Calculated properties

Crystal & Space group & Case & Theory & Remark & Result \\
\hline
amorphous indium-zinc oxide (5:1 In:Zn) & - & In atom (neighbours O at 2.14, 2.15, 2.19, 2.20, 2.25 and 2.32 Å; nearest metal In at 3.27 Å; 2.37 Å from the defect) at interstitial H (charge +1; as a hydroxyl; nearest metals Zn at 2.3 Å, In at 2.4 Å, In at 2.4 Å, In at 2.6 Å and In at 3.7 Å) & HSE06 ΔSCF on r2SCAN geometries & not checked against measurements; a learned potential made the glass; without the cell's charged background, about 0.2 eV higher per unit of positive charge & In 3d core-level shift (CLS) from the mean In binding energy in the pristine film 0.11 eV \\
ordered Hf0.5Zr0.5O2 & Pc, monoclinic & Al–H complex (Al_Zr–H_i), net magnetization 0 μB (q = 0), 1 μB (q = -1) & DD-r2SCAN & one charge is never the lowest (negative U); such values missed their lab check & Franck-Condon photoionization energy for electron release from charge -1 1.69 eV \\
the sublimation Ti2(C7H17N2O)4O2(s) → Ti2(C7H17N2O)4O2(g) (C7H17N2O has SMILES CN(C)CC([O-])CN(C)C) & - & molecular crystal, space group C2/c, 2 formula units per primitive cell, an ordered model of a disordered crystal & rev-vdW-DF2 & this method missed its lab check on differences between like compounds; this functional's sublimation energies depend on the pseudopotentials & sublimation energy at 0 K without ZPE 195.2 kJ mol⁻¹; approximate solid-to-gas enthalpy change at 298 K (static energy change − 2RT) 190.3 kJ mol⁻¹; static sublimation energy without molecular relaxation 210.9 kJ mol⁻¹; ΔE_intra (crystal conformation → relaxed gas-phase conformation) -15.7 kJ mol⁻¹ \\
tetragonal strontium titanium oxide & I4/mcm, tetragonal & Ir atom occupying a Ti lattice site (Ir_Ti), charge +2, spin 3/2, about C1 symmetry, nucleus: Sr with 12 O at 2.66 to 2.83 Å, 3.37 Å from the atom with the most spin & r2SCAN on HSE06 geometries & some of the distortion may be the host's own; the isotropic part lacks core polarization & a_iso(⁸⁷Sr) -1.39 MHz; axial part (A∥ − A_iso)/2 of the ⁸⁷Sr hyperfine interaction -0.17 MHz \\
O site occupied by Cl in a stack of amorphous ZrO2 between two TiN(001) contacts with an extra 5.2 O per nm² & - & 2.1 Å from the outermost atomic plane of the electrode at interface 1, coordinated by 1 Ti and 2 Zr, 8.6×10¹³ cm⁻² & r²SCAN & one site in one model; includes a wider rearrangement of the stack; not checked against measurements & E_f(E_F,electrode) relative to molecular Cl2 and molecular O2 3.15 eV \\
polar orthorhombic (Pca21) Hf0.75Zr0.25O2 with Ca on 6.25% of the cation sites and compensating vacancies on 3.12% of the O sites & - & fully relaxed (zero stress), one Hf23Zr7Ca2O62 SQS realization, single ferroelectric domain, Voigt axes 1 ∥ long lattice vector and 3 ∥ P counted from fluorite & HSE & not checked against measurements & stiffness matrix element C44 88 GPa; stiffness matrix element C55 74 GPa; stiffness matrix element C66 108 GPa \\
reaction Cu(hfac)(vtms)(g) + 1/2 CH3CH(CH3)OH(g) → Cu(s) + Hhfac(g) + vtms(g) + 1/2 CH3C(CH3)O(g) & - & Hhfac: hexafluoroacetylacetone (enol), hfac: hexafluoroacetylacetonate, vtms: vinyltrimethylsilane, SiC5H12 & ωB97M(2) with measured sublimation enthalpies & the same calculation in ωB97M-V missed its lab check & enthalpy of reaction at 298 K 0.69 eV \\
HO2⁻-mediated Si–H bond oxidation of the Si model cluster SiH(SiH3)F–H in water & - & 3 extra explicit H2O, [etchant] = 1 M, multistep oxidation pathway & PBE0-D3(BJ)/SMD//B3LYP-D4 & this method missed its lab check; no saddle was found, so a constrained structure stands in for it & Gibbs energy of activation Δ‡G for TS1 measured from the isolated reactants (formation of the Si-O bond, 25 °C) 23.2 kJ mol⁻¹ \\
Cl atom elimination from MnCl(CO)3 upon gas-phase electron capture to leave the Mn(CO)3⁻ anion & - & - & CCSD(T)//ωB97X-D3(BJ) & not checked against measurements; some of this molecule's thresholds have a large triples correction; a ground state's spin is unsure & 0 K thermochemical limit for the reaction 3.24 eV \\
silicon vacancy close to the Si(001)/Si2N2O interface & - & 3.5 Å deep on the Si side of interface 2, 4 Si bonds at the site & TASK & one site in one model; includes a wider rearrangement of the stack; the carrier is trapped on other atoms nearby; the same calculation in HSE06 missed its lab check & E_t − E_v (-1/-2), Si 0.76 eV \\
free-standing (001) slab of antipolar orthorhombic (Pbca) ZrO2 with 6 cation layers & - & indexed on a 10.1 × 5.3 × 5.1 Å cell, clean surfaces, 1 Ti substituting for Zr per 53 Å² cell, dopants in the central layers & r2SCAN on r2SCAN+rVV10 geometries & not checked against measurements & dopant solution energy (rutile TiO2 consumed, monoclinic ZrO2 formed) 0.499 eV per Ti; unsigned change in vacuum-level step relative to the undoped film 0.03 eV \\
ordered ZnSe0.25S0.75 & P-43m, cubic & Cu atom occupying a Zn lattice site (Cu_Zn), alloy with ordered site occupancies & r2SCAN with HSE06 band edges & such peaks were too low in GaN; this method missed its lab check on levels & photoluminescence peak energy for radiative recombination of a conduction-band electron with the defect in charge state 0 1.80 eV \\